Simulation summary

MoSr<sub>2</sub>OS<sub>3</sub> [Pnma] / r²SCAN / V/N: 23 Å³ per atom
AuBO<sub>2</sub> [I-4m2] / r²SCAN / ΔE<sub>f</sub>: -1.3 eV atom⁻¹
MnCu<sub>2</sub>GeO<sub>4</sub> [Pmn2<sub>1</sub>] / r2SCAN+U / max. atomic moment: 4.06 μB / saturation magnetization: 0.00 T / ferromagnetic stabilization energy relative to the lowest competing magnetic order: -1 meV per magnetic atom
Ni<sub>4</sub>MgO<sub>8</sub> [R-3m] / r2SCAN+U / max. atomic moment: 1.70 μB / saturation magnetization: 0.00 T / ferromagnetic stabilization energy relative to the lowest competing magnetic order: -5 meV per magnetic atom
NH<sub>4</sub>CrCl<sub>3</sub> [Pnma] / r2SCAN+rVV10 / ΔE<sub>f</sub>: -1.0 eV atom⁻¹
VNbTi<sub>2</sub> [Fm-3m] / r²SCAN / shear elastic modulus: 28 GPa / elastic modulus: 75 GPa
MoMg<sub>2</sub>Se<sub>3</sub> [P1] / r2SCAN+rVV10 (remark: the magnetic order is undecided) / max. atomic moment: 1.57 μB / saturation magnetization: 0.00 T
Fe3RhAl4 [P4/mmm] / r²SCAN / bulk modulus K: 148 GPa
SrBa<sub>6</sub>I<sub>14</sub> [R-3] / diffusion Monte Carlo on cohesion (with LDA's fixed nodes, against r2SCAN) / change in cohesive energy on going from DFT to diffusion QMC: 0.09 eV atom⁻¹
MnTiH [R3] / r²SCAN / net spin moment: 0.7 Bohr magnetons per atom
TiVN2 [R-3m] / r²SCAN / net spin moment: 0.0 Bohr magnetons per atom
spinel Sn<sub>2</sub>SiN<sub>4</sub> / r2SCAN+rVV10 / net spin moment: 0.0 Bohr magnetons per atom